First-principles data

| formula | method | remark | result |
|---|---|---|---|
| Pnma Cr3C2(001) on P63/mmc SrIn2P2(0001) | r2SCAN+rVV10 | this method failed a lab check: work of separation | ideal work of separation 2.35 J/m^2 |
| hexagonal NbN(10-10) deposited on orthorhombic BaPbO₃(121) | r2SCAN+rVV10 | this method failed a lab check: work of separation | ideal work of separation 1.89 J/m^2 |
| tetragonal TiAl(101) deposited on kagome CoSn(20-21) | r2SCAN+rVV10 | - | ideal work of separation 3.16 J/m^2; minimum interfacial distance 2.35 Å; contact potential across the interface -0.36 eV |
| 1T'-MoTe₂(001) deposited on orthorhombic BaPd(111) | r2SCAN+rVV10 | - | ideal work of separation 0.98 J/m^2; minimum interfacial distance 2.67 Å; contact potential across the interface 2.17 eV |
| cubic GaAs(111)B deposited on trigonal CaZn₂As₂(0001) | r2SCAN+rVV10 | - | ideal work of separation 1.05 J/m^2; minimum interfacial distance 2.40 Å; interfacial dipole 0.37 eV |
| Ibam SiSe2(110) on Cmcm AgCuS(010) | r2SCAN+rVV10 | - | ideal work of separation 0.15 J/m^2; minimum interfacial distance 2.44 Å; interfacial dipole -0.76 eV |
| rhombohedral CuAlO₂(01-12) deposited on half-Heusler LiAlSi(110) | r2SCAN+rVV10 | - | ideal work of separation 1.23 J/m^2; minimum interfacial distance 1.85 Å; interfacial dipole -0.10 eV |
| hexagonal TaB₂(10-11) deposited on α-V₂C(010) | r2SCAN+rVV10 | - | ideal work of separation 4.03 J/m^2; minimum interfacial distance 1.65 Å; contact potential across the interface 0.87 eV |
| C15 MgCu₂(100) deposited on orthorhombic Co₂Si(001) | r2SCAN+rVV10 | - | ideal work of separation 3.11 J/m^2; minimum interfacial distance 2.29 Å; contact potential across the interface -0.49 eV |
| rhombohedral Bi(01-12) deposited on hexagonal BaAgSb(10-10) | r2SCAN+rVV10 | this method failed a lab check: work of separation | ideal work of separation 0.55 J/m^2 |
| cubic Sc₂O₃(100) deposited on SnSe(010) (Cmcm) | r2SCAN+rVV10 | - | ideal work of separation 0.99 J/m^2; minimum interfacial distance 2.08 Å; interfacial dipole -1.08 eV |
| Au(111) coating on YTaO₄(−111) (M′-fergusonite type) | r2SCAN+rVV10 | this method failed a lab check: a work of adhesion's change between two substrates | ideal work of separation 0.59 J/m^2; Wad (capped at 2γ_metal) 0.59 J/m^2; contact angle 121 deg |
| orthorhombic P(010) deposited on hexagonal InGaO₃(10-12) | r2SCAN+rVV10 | - | ideal work of separation 0.62 J/m^2; minimum interfacial distance 1.57 Å; interfacial dipole -0.91 eV |
| Ag(001) coating on SrMoO₄(001) (scheelite type) | r2SCAN+rVV10 | this method failed a lab check: a work of adhesion's change between two substrates | ideal work of separation 0.52 J/m^2; Wad (capped at 2γ_metal) 0.52 J/m^2; contact angle 127 deg |
| I-42m Cu2ZnSiTe4(001) on Fm-3m PbSe(100) | r2SCAN+rVV10 | - | ideal work of separation 0.55 J/m^2; minimum interfacial distance 2.41 Å; interfacial dipole 0.43 eV |
| I-42d CuInTe2(001) on P-4m2 InGaAs2(100) [zincblende (110)] | r2SCAN+rVV10 | - | ideal work of separation 0.85 J/m^2; minimum interfacial distance 2.46 Å; interfacial dipole 0.80 eV |
| CsCl-type HoHg(100) deposited on D03 Fe₃Si(100) | r2SCAN+rVV10 | - | ideal work of separation 3.31 J/m^2; minimum interfacial distance 2.61 Å; contact potential across the interface -0.82 eV |
| Mo(110) on Al2O3(11−20) (corundum structure) | r2SCAN+rVV10 | this method failed a lab check: a work of adhesion's change between two substrates | ideal work of separation 2.11 J/m^2; Wad (capped at 2γ_metal) 2.11 J/m^2; contact angle 112 deg |
| tetragonal MnIr(110) deposited on cubic Ca(110) | r2SCAN+rVV10 | - | ideal work of separation 2.59 J/m^2; minimum interfacial distance 2.91 Å; contact potential across the interface 1.91 eV |
| Pnma ZrPtGe(001) on Fm-3m LaH2(111) | r2SCAN+rVV10 | - | ideal work of separation 2.84 J/m^2; minimum interfacial distance 1.73 Å; contact potential across the interface 1.98 eV |
| P-3m1 Ge2Sb2Te5(0001) on I41/amd TiO2(101) | r2SCAN+rVV10 | - | ideal work of separation 0.28 J/m^2; minimum interfacial distance 3.06 Å; interfacial dipole -0.61 eV |
| hexagonal Cr₂AlC(0001) deposited on orthorhombic Sc₂S₃(001) | r2SCAN+rVV10 | this method failed a lab check: work of separation | ideal work of separation 2.05 J/m^2 |
| I41/a BaMoO4(001) on P63/mmc K3As(10-11) | r2SCAN+rVV10 | - | ideal work of separation 0.42 J/m^2; minimum interfacial distance 2.58 Å; interfacial dipole 0.90 eV |
| hexagonal InN(0001)A deposited on tetragonal BaSe₃(100) | r2SCAN+rVV10 | - | ideal work of separation 1.33 J/m^2; minimum interfacial distance 1.81 Å; interfacial dipole -0.33 eV |